Simulation summary

## monoclinic As₂Se₃ in P2₁/c, #14, Hf substituting for As (Hf_As), 4e Wyckoff site, 3 Se neighbours, mean distance 2.42 Å
DD-RSH-CAM results
remark: a charge may not be stable; this method missed its lab check on levels
no-phonon line energy for hole trapping by the defect in charge state 0: 1.48 eV

## oxidation of the Si–Si bond in the silicon cluster model SiH(OH)₂–SiH₃ by aqueous peracetic acid, 3 extra explicit H2O, [etchant] = 1 M, multistep oxidation pathway
ωB97M-V/SMD//B3LYP-D4 results
remark: this method missed its lab check
overall free-energy barrier ΔG‡ (25 °C, largest climb from the reactants or any earlier minimum): 71.9 kJ mol⁻¹
log10 of the Eyring rate constant per bond (s⁻¹) at 25 °C and 1 M etchant: 0.2
base-10 logarithm of the second-order rate constant per bond in L/(mol·s) from the Eyring equation at 25 °C and infinite dilution: 0.2

## amorphous In-Zn oxide (In:Zn = 1:2), In atom (bonded to 6 O; 3.59 Å from the defect) at an O vacancy holding two H (charge +2; as one H on metal and a hydroxyl; the missing O was bonded to 2 In and 2 Zn; nearest metals Zn at 2.0 Å, In at 2.1 Å, In at 2.6 Å, Zn at 3.0 Å and Zn at 3.0 Å)
HSE06 on r2SCAN geometries results
remark: such values missed their lab check, which had only other elements; a learned potential made the glass
¹¹⁵In C_Q: 124 MHz

## orthorhombic Ni₃B in Pnma, #62, structure optimized with r2SCAN, axes chosen so that b > a > c
DFT-PBEsol results
Sharvin conductance per unit area through the (111) plane: 0.711 ×10¹⁵ S/m²

## interstitially incorporated K in amorphous CaMgSi₂O₆, 0 charge state, average over supercells
DFT-r2SCAN results
remark: not checked against measurements; a learned potential made the glass; charge or spin leaves the guest in some cells
energy barrier to migrate 10 Å from the most stable site: 2.39 eV

## gaseous SeF3, name: selenium trifluoride
ωB97M-V//ωB97X-D3(BJ) results
remark: not checked against measurements
IP_vert: 11.22 eV
adiabatic ionization energy: 8.77 eV
vertical electron affinity: 2.61 eV
negative-ion vertical detachment energy: 3.53 eV

## alpha-quartz SiO₂ in P3₂21, #154, Hf substituting for Si complexed with an O self-interstitial (Hf_Si–Oᵢ), charge -2, atom: Si with 5 O at 1.68 to 1.75 Å, 1.4 Å from the defect
PBEsol ΔSCF on r2SCAN geometries results
remark: such values missed their lab check; the frozen core may make Si's shifts 10 to 20% too large
Si 2p core-level shift (CLS) referenced to the ideal bulk crystal: -2.47 eV

## uncharged aqueous species [TiF₄(H₂O)₂], octahedral coordination, spin singlet
ωB97M-V/SMD//B3LYP-D4 with no outer waters results
E(HOMO): -12.472 eV
LUMO energy level (E_LUMO, potentially a diffuse state): -0.267 eV
solvation energy ΔE_solv in implicit solvent: -114.4 kJ mol⁻¹
total dipole μ_tot: 11.75 D

## gas-phase reaction TaCl4(Me-amd) → TaCl3(Me-amd) + Cl, Me-amd: N,N'-dimethylacetamidinato
CCSD(T)//PBE0-D3(BJ) results
ΔH_diss(298 K) of the bond: 372.9 kJ mol⁻¹

## H/Ge(110) (H-capped everywhere but the reacting site), gain peak (mostly the Si-H stretch of SiH2 bonded to Ge and Si) in the infrared difference spectrum (after less before, reacting groups only, field normal to the surface, 20 cm-1 line width) of the step Si2H6(g) → Si2H5* + H* (at two bonded surface atoms (bare Ge and bare Ge)), 1.4 nm² supercell
r2SCAN+rVV10 results
remark: not checked against measurements; this method's intensities are noisy on Si and Ge, and weak ones by twofold or more; the product may have lower forms
integrated absorption intensity A gained per cell, as for one IR line of equal height: 7.4 km/mol

## Ru interstitial defect in hydrogenated amorphous silicon nitride with excess Si (SiN:H, 13 at.% H), q = +4, ensemble mean over amorphous models, lowest-energy site in each
DFT-r2SCAN results
remark: the glass is a bond-switching model
net spin magnetization: 0 μ_B

## the gas-phase dissociation SnH2(iPr) → SnH(iPr) + H
PBE0-D3(BJ)//ωB97X-D3(BJ) results
remark: not checked against measurements
BDE at 0 K: 2.03 eV

## amorphous Si3N4 with 4.3 NH2 and 4.3 NH per nm², reaction [C6H4S]H* + RuO4 → [C6H4S]ORuO2(OH)* at a full inhibitor layer of benzenethiol (bound by PhSH + NH2* → C6H5S* + NH3; 3.4 per nm²), less one molecule per cell,, 1.16 nm² cell
rev-vdW-DF2//r2SCAN+rVV10 results
remark: not checked against measurements; its edge-sharing tetrahedra may be unusually reactive; one patch of a glass that a learned potential made; the slab has a lower form
ΔE_rxn (separated reactants → adsorbed products): -1.23 eV

## Mo(110)-(2×1) with 0.5 ML of O in threefold hollow sites, O atom (bonded to H and O; donating an H bond to O) of intact adsorbed H2O2, areal coverage of 0.89 per square nanometer
PBEsol ΔSCF on r2SCAN+rVV10 geometries results
remark: not checked against measurements; at best metastable, as a reacted form is lower
O 1s BE shift from O bonded to H and O in H₂O₂ vapor, with the adsorbate-free surface's WF added: -3.15 eV

## polar orthorhombic (Pca21) Hf0.5Zr0.5O2 with Y on 6.25% of the cation sites and compensating vacancies on 1.56% of the O sites, (111) film at -2% biaxial strain, one quasi-random Hf15Zr15Y2O63 cell, single domain, axis 1 the long one and 3 along the polarization as counted from fluorite
DFT (LDA) results
remark: not checked against measurements
d33,f along the film normal: -3.00 pm/V

## gaseous TiO(OH)⁻, triplet, anion of: hydroxooxotitanium
ωB97X-D3(BJ) results
remark: a ground state's spin is unsure
Hirshfeld atomic charge of Ti: -0.06 e
Hirshfeld charge on the terminal O atom bonded to the central Ti: -0.59 e
total Hirshfeld charge on the hydroxido ligand: -0.35 e
Ti Hirshfeld spin population: 2.00
Hirshfeld spin population on the terminal O atom bonded to the central Ti: -0.03
Hirshfeld ρ_s(OH ligand): 0.03